Crystal  Space group  Functional  Remark  Result
Cmc21 Si2N2O(010) on Fddd Ag2SO4(001), fit 2  -  r2SCAN+rVV10  -  work of separation 1.85 J/m²; shortest distance across 1.72 Å; interface dipole 0.215 eV
Au(100) grown on AcOBr(001)  -  r2SCAN+rVV10  -  shortest distance across 3.04 Å; interface dipole 0.794 eV
TaAs(103) contact on Gd2O3(110)  -  r2SCAN+rVV10 with HSE06 band edges  this method failed a lab check: a barrier's change between two metals on one substrate; 4f levels left out  electron barrier 1.89 eV; hole barrier 3.50 eV
Cmcm BaCu4S3(010) on P-6m2 GaSe(0001)  -  r2SCAN+rVV10 with HSE06 band edges  -  valence offset (film less substrate) 0.839 eV; conduction offset (film less substrate) -0.0756 eV
BiITe/MgAl2Se4 bilayer  -  r2SCAN+rVV10 with HSE06 band edges  -  electron barrier from the lower sheet into the upper -1.32 eV
WSi2N4/MoTeSe bilayer  -  r2SCAN+rVV10  -  binding energy 19.3 meV/Å²; spacing 3.41 Å; interface dipole -0.156 eV
Pnma TiB(001) on Fm-3m TaN(100)  -  r2SCAN+rVV10  -  work of separation 4.83 J/m²; shortest distance across 1.56 Å; contact potential 0.747 eV
P63/mmc Ti3Al(10-10) on C2/m Al2O3(100)  -  r2SCAN+rVV10 with HSE06 band edges  this method failed a lab check: a barrier's change between two metals on one substrate  electron barrier 1.97 eV; hole barrier 4.67 eV
Fm-3m Al(110) on Pbcn CaB2O4(001)  -  r2SCAN+rVV10  this method failed a lab check: work of separation  work of separation 0.518 J/m²
MoxW1−xS2 (x = 0.5)/MoSSe bilayer  -  r2SCAN+rVV10 with HSE06 band edges  this method failed a lab check: barrier for holes  hole barrier from the lower sheet into the upper 0.453 eV
Al(110) grown on Bi12SiO20(110), coincidence cell 3  -  r2SCAN+rVV10  -  shortest distance across 1.73 Å; interface dipole 0.500 eV
bilayer SiP2  -  r2SCAN+rVV10  this method failed a lab check: normal stiffness  normal stiffness 45.5 GPa/nm
Im-3m Li(110) on P63/mmc Ti2GaC(0001)  -  r2SCAN+rVV10  -  work of separation 2.06 J/m²; shortest distance across 2.77 Å; contact potential -1.60 eV
cubic TaN(100) grown on ScPtSb(100)  -  r2SCAN+rVV10  this method failed a lab check: work of separation  work of separation 1.87 J/m²
Sn(110) grown on TaNi3(100), coincidence cell 3  -  r2SCAN+rVV10  -  work of separation 2.63 J/m²; shortest distance across 2.48 Å; contact potential -0.466 eV
BiCuOTe(201) slab  P4/nmm  DFT (PBEsol)  -  surface energy 0.44 J/m2
Immm RbO(011) on F-43m AlP(100)  -  r2SCAN+rVV10 with HSE06 band edges  -  valence offset (film less substrate) 1.22 eV; conduction offset (film less substrate) 2.45 eV
β-Al1.5In0.25Ga0.25O3–β-AlInxGa1−xO3 (x = 0.5) heterointerface, coherently strained to (010)-oriented β-Al0.75Ga1.25O3  -  a dielectric-dependent hybrid+SOC  -  electron barrier from the first layer into the second -1.04 eV; calculated first layer's gap 6.35 eV; calculated second layer's gap 5.19 eV
Hf(0001) grown on Cs2GeF6(111)  -  r2SCAN+rVV10  -  shortest distance across 1.97 Å; interface dipole 2.76 eV
TiMo7(211) slab  P4/mmm  r2SCAN meta-GGA  -  work function 3.77 eV
Ir(111)–LiCl(001) (rock salt type) interface  -  r2SCAN+rVV10 with HSE06 band edges  -  electron barrier 4.49 eV
Fm-3m Al(100) on I4/mmm Rb2HgO2(110), fit 3  -  r2SCAN+rVV10 with HSE06 band edges  this method failed a lab check: a barrier's change between two metals on one substrate  electron barrier 0.837 eV; hole barrier 2.56 eV
Mo(111) contact on BaSi2O5(100)  -  r2SCAN+rVV10 with HSE06 band edges  this method failed a lab check: a barrier's change between two metals on one substrate  electron barrier 1.44 eV; hole barrier 5.24 eV
RuAl(110) grown on KPrTe2(10-14), coincidence cell 2  -  r2SCAN+rVV10  this method failed a lab check: work of separation  work of separation 1.35 J/m²
CaWO4(001)/monoclinic BiVO4(010) heterojunction  -  r2SCAN+rVV10 with HSE06 band edges  -  valence offset (film less substrate) -1.18 eV; conduction offset (film less substrate) 1.26 eV
ordered ScTe0.5S0.5  R3m  r2SCAN meta-GGA  -  density 4.91 g/cm³; energy above competing phases 41 meV/atom; cohesive energy 5.04 eV/atom; states at Fermi level 0.12 per eV per atom
Im-3m Fe(110) on R-3c Al2O3(0001), fit 2  -  r2SCAN+rVV10 with HSE06 band edges  this method failed a lab check: a barrier's change between two metals on one substrate  electron barrier 4.41 eV; hole barrier 3.78 eV
Fm-3m Pt(100) on Pcca BiGaO3(100), fit 3  -  r2SCAN+rVV10 with HSE06 band edges  this method failed a lab check: a barrier's change between two metals on one substrate  electron barrier 0.969 eV; hole barrier 1.97 eV
TiSi(001) grown on TiO2(110) [P42/mnm]  -  r2SCAN+rVV10  this method failed a lab check: work of separation  work of separation 1.47 J/m²
Cs2SnCl6(110) grown on Cu2O(110)  -  r2SCAN+rVV10  -  work of separation 0.476 J/m²; shortest distance across 2.11 Å; interface dipole 0.870 eV
Pt2Ge(10-10) grown on hexagonal Co(0001)  -  r2SCAN+rVV10  -  work of separation 3.62 J/m²; shortest distance across 2.47 Å; contact potential 0.0633 eV
In(101) grown on LaMg(110), coincidence cell 4  -  r2SCAN+rVV10  -  work of separation 1.81 J/m²; shortest distance across 2.92 Å; contact potential 0.621 eV